At the DFT (PBEsol) level, cubic WO3 (biaxially strained by -3% in the (110) plane, cell otherwise fixed) shows a ΔE vs. the undeformed cell of 48.35 meV atom⁻¹ and an average in-plane stress (tensile positive) of -20.19 GPa.